We ran r2SCAN+rVV10 on one H2O molecule in SiO<sub>2</sub> (amorphous) (transition-state structure in the ring of 8 Si and 8 O forming one cell's limiting constriction, whose centre lies 2.16 Å from the nearest atom of the undistorted network, shortest contact 2.00 Å from guest H to host O) (remark: a learned potential made the glass) and found that its highest harmonic frequency from the guest-only partial Hessian is 3870 1/cm, its harmonic vibrational frequency of the guest's 2nd highest mode with the glass atoms frozen is 3760 1/cm, its 3rd largest harmonic wavenumber of the guest species with the host immobilized is 1600 1/cm, its 4th highest harmonic eigenfrequency of the guest with the glass immobilised is 500 1/cm, its 5th highest harmonic eigenfrequency of the guest with the glass immobilised is 350 1/cm and its 6th highest harmonic eigenfrequency of the guest with the glass immobilised is 320 1/cm.
We ran r²SCAN on a Ga atom (with a share of the trapped electrons; neighbours O at 1.86, 1.88 and 1.97 Å; nearest metal In at 2.59 Å; 2.98 Å from the defect) at an O vacancy holding one H (charge -1; as H on metal; the missing O was bonded to 2 In and 1 Ga; nearest metals In at 2.0 Å, In at 2.3 Å, Ga at 2.4 Å, Ga at 3.0 Å and Zn at 3.5 Å) in amorphous In-Ga-Zn oxide (In:Ga:Zn = 3:1:2) (remark: such values missed their lab check; a learned potential made the glass; metals trap two of the electrons, and in HSE06 such forms are almost never as stable as charge +1; the sign means little, as η is near 1) and found that its ⁷¹Ga quadrupole coupling C_Q (eQV_zz/h) is 16.5 MHz and its EFG asymmetry parameter η is 0.98.
When the aqueous cleavage of the Ge-H bond of GeH(GeH3)2-H (a cluster model of germanium) by water (helped by F⁻) (3 extra explicit H2O, [etchant] = 1 M, direct route, no adduct) is calculated with PBE0-D3(BJ)/SMD//B3LYP-D4 (remark: this method missed its lab check; ωB97M-V's barriers for Ge and SiGe are far above those from measured etch rates), the activation free energy at 25 °C (largest rise from the reactants or any earlier minimum) is 151.7 kJ/mol and the log10 of the per-bond transition state theory rate in s⁻¹ at 25 °C in 1 M etchant is -13.8.
When an O atom (neighbours Ga at 1.83 Å (which has 4 O), Ga at 1.84 Å (4 O), Zn at 1.99 Å (4 O)) in reduced-density amorphous InGaZnO<sub>4</sub> (ρ = 4.75 g cm⁻³) (pristine, quenched model 1, 1 eV broadening, energies calibrated against the measured ZnO peak) is calculated with r2SCAN with half a core hole (remark: such values missed their lab check; a learned potential made the glass), the E<sub>onset</sub> (O K-edge, σ = 0.25 Mb) is 532.68 eV, the O K-edge absorption centroid position in the 528–548 eV window is 539.18 eV and the photon energy hν of the single maximum in the O K-edge photoabsorption cross-section is 536.7 eV.
When the surface reaction SiClI(a) → SiCl(a) + I(a) on the Si termination of hexagonal MoSi<sub>2</sub>(10-11) is calculated with optB88-vdW//rev-vdW-DF2 (remark: the same calculation in rev-vdW-DF2 missed its lab check; the surface itself rearranges; the saddle has no imaginary mode on a rigid slab; the barrier may be too low, as DFT didn't follow the whole path), the activation barrier relative to the adsorbed reactant is 0.38 eV.
We ran GGA-PBEsol on anatase TiO<sub>2</sub> co-doped with 2 La substituting for Ti and 2 interstitial H per 8 formula units (minimum-energy configuration among those examined, at zero applied stress) (remark: the same calculation in r2SCAN+rVV10 missed its lab check; the rutile cell is probably only metastable; the rutile cell is partly reconstructed; the anatase cell is partly reconstructed; these methods wrongly put other TiO2 phases below rutile) and found that its energy relative to rutile is -137.6 meV per formula unit.
When gaseous WSF (name: fluorosulfidotungsten) is calculated with ωB97X-D3(BJ), the energy of zero-point vibrations is 0.082 eV.
When polar orthorhombic Hf<sub>0.5</sub>Zr<sub>0.5</sub>O<sub>2</sub> (space group 29) with a cation-site Sn fraction of 6.25% ((001) film, -2% biaxial strain, Hf<sub>15</sub>Zr<sub>15</sub>Sn<sub>2</sub>O<sub>64</sub> SQS cell, single domain, axis 1 = long axis, axis 3 ∥ P (fluorite reference)) is calculated with GGA-PBEsol (remark: not checked against measurements), the e33 piezoelectric coefficient is -0.94 C m⁻², the e31 piezoelectric coefficient is -1.07 C m⁻², the e32 piezoelectric coefficient is -1.65 C m⁻², the e15 piezoelectric coefficient is -0.09 C m⁻² and the e24 piezoelectric coefficient is 0.78 C m⁻².
When the reaction ScI3* + H* → ScI2* + HI* on Sc/Si-terminated ScSi(010) (axes c < a < b) is calculated with harmonic transition-state theory on r2SCAN+rVV10//rev-vdW-DF2 (remark: the same calculation in rev-vdW-DF2 missed its lab check on barriers; close to its periodic image, so may depend on the cell's size; no saddle, and the path may rise further), the log10 of the forward rate coefficient in s⁻¹ per surface site at 200 °C, for unit coverages of the reactants is -17.3, the log10 of the forward rate coefficient in s⁻¹ per surface site at 300 °C, for unit coverages of the reactants is -11.7, the log10 of the forward rate coefficient in s⁻¹ per surface site at 400 °C, for unit coverages of the reactants is -7.8 and the log10 of the backward rate constant in site⁻¹ s⁻¹ at 300 °C and unit coverages is 13.1.
We ran HSE06 on r2SCAN geometries on an O atom (bonded to 4 Zn; 3.35 Å from the defect) at an O vacancy holding one H (charge +1; as H on metal; the missing O was bonded to 4 Zn; nearest metals Zn at 1.8 Å, Zn at 2.0 Å, Zn at 2.5 Å, Zn at 3.0 Å and Ga at 3.0 Å) in amorphous Ga-Zn mixed oxide with a molar Ga-to-Zn ratio of 1:2 (remark: such values missed their lab check; a learned potential made the glass; the sign means little, as η is near 1) and found that its oxygen-17 quadrupolar coupling C_Q is 1.98 MHz.
We ran r²SCAN on an O atom (bonded to 2 In and 1 Ga at 1.83 to 2.15 Å) in amorphous In-Ga-Zn-O (In:Ga:Zn = 3:1:1) (non-defective cell, melt-quench realization 4) (remark: such values missed their lab check; a learned potential made the glass) and found that its oxygen-17 quadrupolar coupling C_Q is 4.82 MHz and its EFG asymmetry parameter η is 0.79.
We ran PBE0-D3(BJ)//ωB97X-D3(BJ) on the reaction AlCl2(OSiH3)(g) + e⁻ → AlCl(OSiH3)⁺(g) + Cl⁻(g) + e⁻ (remark: not checked against measurements) and found that its thermochemical threshold E<sub>th</sub>(0 K) is 8.91 eV.
When La-substituted wurtzite AlN (16.7% cation-site substitution) ((0001)-oriented film at +1% biaxial strain, single Al<sub>40</sub>La<sub>8</sub>N<sub>48</sub> special quasirandom structure) is calculated with r²SCAN (remark: the same calculation in r2SCAN+rVV10 missed its lab check), the high-frequency relative permittivity ε<sub>∞</sub> perpendicular to c is 5.11 and the ε<sub>∞</sub>,∥ is 5.20.
We ran r2SCAN+rVV10 on the reaction B-N + H2O → B-OH + H-N of one molecule with one B-N bond in amorphous SiBCN with 8% H (modelled as Si28B24N54C8H10) (at one 1.44 Å bond picked for a low product, with the attacked B bonded to 2 N and 1 C, and the leaving N to 1 H and 2 B at angles of 104° and 114° to the bond, in the product) (remark: the glass is a bond-switching model) and found that its B(attacked)–N(leaving) distance is 4.28 angstrom, its interatomic distance from the attacked B center to the O of the reacting molecule is 1.39 angstrom, its O–H distance (O from the molecule, H the transferred atom) is 4.43 angstrom and its interatomic distance between the departing N and the migrating H is 1.01 angstrom.
We ran PBE0-D3(BJ)//ωB97X-D3(BJ) on the dissociative attachment process e + CF<sub>3</sub>COOH → F + CF<sub>2</sub>C(O)OH⁻ in the gas phase (parent molecule: trifluoroacetic acid) (remark: not checked against measurements) and found that its thermochemical threshold E<sub>th</sub>(0 K) is 3.31 eV.
We ran r2SCAN-D4/SMD//B3LYP-D4 with no outer waters and a literature proton hydration energy on the protolytic equilibrium [WO(O<sub>2</sub>)<sub>2</sub>(H<sub>2</sub>O)<sub>2</sub>] ⇌ [WO(O<sub>2</sub>)<sub>2</sub>(OH)(H<sub>2</sub>O)]⁻ + H⁺ in aqueous medium (ligand, in any protonation state: peroxide) (remark: the same calculation in ωB97M-V/SMD missed its lab check; the method's mean absolute error on like measurements is 4.0 log units) and found that its acid dissociation exponent at 25 °C is -3.6.
When CH<sub>3</sub>F adsorbed on Si-terminated IrSi(011) (axes b < a < c) is calculated with detailed balance with unit sticking on r2SCAN+rVV10//rev-vdW-DF2 (remark: the same calculation in rev-vdW-DF2 missed its lab check on binding energies), the log10 of the desorption rate constant in s⁻¹ at 200 °C is 10.4, the log10 of the desorption rate constant in s⁻¹ at 300 °C is 11.0 and the log10 of the desorption rate constant in s⁻¹ at 400 °C is 11.4.
We ran detailed balance with unit sticking on rev-vdW-DF2 on the cyclic fragment cyclo[C(CH<sub>2</sub>CH<sub>3</sub>)(SiCl<sub>3</sub>)CHCHCHCH] on Ru/Si-terminated RuSi(110) with CsCl-type structure (remark: this method missed its lab check on binding energies) and found that its log10 of the desorption rate constant in s⁻¹ at 200 °C is 9.2, its log10 of the desorption rate constant in s⁻¹ at 300 °C is 10.9 and its log10 of the desorption rate constant in s⁻¹ at 400 °C is 12.1.
When an interstitial O<sub>2</sub> molecule in amorphous In-Ga-Zn oxide (In:Ga:Zn = 5:1:3) (mean over sites next to voids) is calculated with HISS (remark: a learned potential made the glass; not checked against measurements, and a related check on crystals missed; the sites that gave a value needn't be typical), the transition level ε(0/-2) measured down from the CBM is 0.76 eV.
When an O atom (bonded to 3 In; to 3 In and 1 Zn without the defect; 2.60 Å from the defect) at an O vacancy (charge +2; the missing O was bonded to 4 In; nearest metals In at 2.1 Å, In at 2.3 Å, In at 2.6 Å, In at 2.7 Å and Zn at 3.0 Å) in amorphous In-Zn mixed oxide with a molar In-to-Zn ratio of 1:1 is calculated with HSE06 on r2SCAN geometries (remark: such values missed their lab check; a learned potential made the glass; includes a lasting rearrangement of the glass), the oxygen-17 quadrupolar coupling C_Q is 3.38 MHz.
When an O atom (bonded to 4 In; 2.75 Å from the defect) at an O vacancy holding two H (charge 0; as two H on metals; the missing O was bonded to 4 In; nearest metals In at 2.1 Å, In at 2.4 Å, In at 2.7 Å, In at 2.8 Å and In at 3.5 Å) in a-In<sub>2</sub>O<sub>3</sub> is calculated with r²SCAN (remark: not checked against measurements; a learned potential made the glass; includes a lasting rearrangement of the glass; with the core hole its sign may differ), the O 1s binding energy shift in the initial-state approximation, relative to the O mean in the pristine film is 0.13 eV and the O 1s BE shift (initial state only, same atom, defective minus pristine) is -0.03 eV.
We ran HISS on an O vacancy near the interface of amorphous HfO2 on amorphous In3GaZn2O8 (0.5 Å into the amorphous In3GaZn2O8 from interface 2, total charge 0, reaction: the O vacancy + H2 → 2 H on its cations) (remark: one path at one site in one model; may include a change elsewhere in the stack; a lower spin state wasn't relaxed; not checked against measurements) and found that its transition-state energy relative to the isolated neutral site and gas-phase H<sub>2</sub> is 2.15 eV.
We ran HSE on an O vacancy with added S near the interface of amorphous HfO2 on amorphous InGaZn4O7 (0.6 Å into the amorphous InGaZn4O7 from interface 1) (remark: one site in one model; this method missed its lab check) and found that its Fermi-contact term A<sub>iso</sub> for S-33, atom of highest spin density, q = +1 is 73.4 MHz.
When SF<sub>6</sub> adsorbed on monolayer MoS<sub>2</sub> (freestanding) (undissociated, 0.72 molecules/nm²) is calculated with r2SCAN+rVV10, the net Bader charge of the adsorbate is -0.02 e and the adsorption-induced vacuum level shift is -0.03 eV.
We ran r²SCAN on an O atom (bonded to 3 Ga at 1.84 to 2.06 Å) in a-Ga<sub>2</sub>O<sub>3</sub> (non-defective cell, melt-quench realization 3) (remark: such values missed their lab check; a learned potential made the glass) and found that its oxygen-17 quadrupolar coupling C_Q is 5.80 MHz and its EFG asymmetry parameter η is 0.54.
We ran LC-ωPBE on a regular Si-O bond near the interface of amorphous SiO2 on amorphous InGaZnO4 (model 2) (2.1 Å into the amorphous SiO2 from interface 1, total charge 0, reaction: Si-O + a free H atom → Si• + H-O) (remark: one path at one site in one model; an end point may not be fully relaxed; a higher saddle may be missing; more than one step, with one saddle converged; not checked against measurements) and found that its energy of the transition state relative to the neutral site alone and a free H atom is 1.12 eV.
We ran harmonic transition-state theory on RPBE//rev-vdW-DF2 on the reaction Ti(NH3)Br4* → Ti(NH3)Br3* + Br* on N/Ti-terminated TiN(100) and found that its log10 of the forward rate constant in s⁻¹ at 200 °C is 5.4, its log10 of the forward rate constant in s⁻¹ at 300 °C is 6.6 and its log10 of the forward rate constant in s⁻¹ at 400 °C is 7.5.
We ran r2SCAN+rVV10 on tetrakis(dimethylamido)zirconium adsorbed on a full inhibitor layer of (dimethylamino)trimethylsilane (bound by SiMe3(NMe2) → SiC5H14N* + ½ H2; 2.0 per nm²), less one molecule per cell, on W(110) (clean surface) (simulation cell cross-section 1.48 nm²) and found that its minimum Zr(molecule)–W(surface) distance is 2.82 angstrom, its minimum N(molecule)–W(surface) distance is 2.22 angstrom, its Zr height of the precursor above the pristine layer's top heavy atom is -2.2 angstrom and its net QTAIM (Bader) charge of the adsorbed species is -0.59 e.
We ran r²SCAN on a technetium dopant on a magnesium site in B1 magnesium monoxide (ground-state configuration in each charge state) (remark: the supercell may bias an open shell's anisotropy; not checked against measurements) and found that its principal value of the isotropic elastic dipole tensor, P, for q = +2 and E<sub>F</sub> = E<sub>VBM</sub> (positive = expansive) is 5.9 eV.
When the reaction cyclo[CH2CH2CH2CH2CH2CH2]* → cyclo[CH2CH2CH2CH2CH2CH]* + H* on Si-terminated tetragonal WSi2(112) is calculated with rev-vdW-DF2 (remark: not checked against measurements), the energy change of the surface reaction, each species adsorbed on its own is -0.85 eV.
We ran DFT-LDA on anatase-phase TiO<sub>2</sub> in which 2 Sc and 1 W replace Ti atoms in a cell of 8 formula units (minimum-energy configuration among those examined, at zero applied stress) (remark: the same calculation in r2SCAN+rVV10 missed its lab check; these methods wrongly put other TiO2 phases below rutile) and found that its energy relative to rutile is -19.9 meV per formula unit.
When WF6 adsorbed on bare Ru(0001) (coverage 0.99 per nm², intact) is calculated with RPA@PBEsol//r2SCAN+rVV10 (remark: not checked against measurements), the electronic adsorption energy ΔE<sub>ads</sub>, exothermic negative is -0.63 eV.